{"formula": "orthorhombic antiperovskite Ca₃AsN", "xc": "HSE06", "calculated least direct gap [eV]": 1.70, "calculated band gap with spin-orbit coupling [eV]": 1.66}
{"formula": "P4/nmm PrOCl(001) on P-3m1 AgScSe2(0001), fit 2", "xc": "r2SCAN+rVV10", "work of separation [J/m²]": 0.405, "shortest distance across [Å]": 2.53, "interface dipole [eV]": -0.606}
{"formula": "SiB₃(110) covered by SrRuO₃(010)", "xc": "r2SCAN+rVV10 with HSE06 band edges", "remark": "this method failed a lab check: a barrier's change between two metals on one substrate", "electron barrier [eV]": 1.22, "hole barrier [eV]": 0.969}
{"formula": "single-layer HfS₂ on a Ru(0001) electrode", "xc": "r2SCAN+rVV10", "unrelaxed work of separation [J/m²]": 1.64, "spacing [Å]": 2.11, "work function of the contact [eV]": 5.07, "change of vacuum level on adding the sheet [eV]": 0.0185}
{"formula": "AgGaSe₂(101) covered by TiN(100)", "xc": "r2SCAN+rVV10 with HSE06 band edges", "remark": "this method failed a lab check: a barrier's change between two metals on one substrate", "electron barrier [eV]": 0.970, "hole barrier [eV]": 0.419}
{"formula": "P63/mmc Be(0001) on C2/c Bi2Ti4O11(201)", "xc": "r2SCAN+rVV10", "remark": "this method failed a lab check: work of separation", "work of separation [J/m²]": 1.31}
{"formula": "In₂O₃(100)/BaSe₃(001)", "xc": "r2SCAN+rVV10", "work of separation [J/m²]": 0.957, "shortest distance across [Å]": 2.62, "interface dipole [eV]": 0.424}
{"formula": "Er on AlGaSb2(001)", "xc": "r2SCAN with HSE06 band edges", "remark": "this method failed a lab check: a barrier's change between two contacts on one III–V crystal; this method failed a lab check: a barrier's change between two nitrides or other such compounds on Si or Ge; 4f levels left out", "electron barrier [eV]": 0.00780, "hole barrier [eV]": 0.840}
{"formula": "Ti3La on amorphous Al2O3", "xc": "r²SCAN", "remark": "a learned potential made the glass; this method failed a lab check: effective work function on HfO₂", "effective work function [eV]": 3.46}
{"formula": "Y on CdTe(001)", "xc": "r2SCAN with HSE06 band edges", "remark": "this method failed a lab check: a barrier's change between two contacts on one III–V crystal; this method failed a lab check: a barrier's change between two nitrides or other such compounds on Si or Ge", "electron barrier [eV]": -0.130, "hole barrier [eV]": 1.37}
{"formula": "Ga4SiO8", "sg": "C2/m", "xc": "HSE06", "calculated least direct gap [eV]": 4.62}
{"formula": "Fm-3m PbS(100) on Pm-3m SrZrO3(100)", "xc": "r2SCAN+rVV10 with HSE06 band edges", "valence offset (film less substrate) [eV]": 1.99, "conduction offset (film less substrate) [eV]": -2.41}
{"formula": "Ag₂ZnSnS₄(001)/Cu₂ZnGeSe₄(001)", "xc": "r2SCAN+rVV10", "work of separation [J/m²]": 0.996, "shortest distance across [Å]": 2.27, "interface dipole [eV]": -0.188}
{"formula": "intermetallic LiMg₂Ga", "sg": "Fm3̄m, no. 225", "xc": "r²SCAN", "energy of formation [eV/atom]": -0.2}
{"formula": "WN(101̄0)/TiSb₂(110)", "xc": "r2SCAN+rVV10", "work of separation [J/m²]": 1.74, "shortest distance across [Å]": 2.06, "contact potential [eV]": 0.313}
{"formula": "Na(100)/LaSb(100)", "xc": "r2SCAN+rVV10", "work of separation [J/m²]": 0.561, "shortest distance across [Å]": 2.96, "contact potential [eV]": -1.19}